Simulation summary

anatase (titanium(IV) oxide), Mn_Ti defect, q = +1, S = 2, approx. Cs point group by DD-PBE0 on HSE06 geometries (remark: a lower, rearranged state exists; a state with opposed spins is lower; the ground state is unsure) => total manganese spin population 2.77 electrons, total oxygen spin population 1.22 electrons, total titanium spin population 0.01 electrons